DFT results

* ordered Al1.5Ga0.5O3 [Pc]: DFT-r2SCAN ω_max(Γ) of the simulation cell 794.9 1/cm, alloy formation enthalpy from the Pbcn parent compounds Ga2O3 and Al2O3 2.676 meV/atom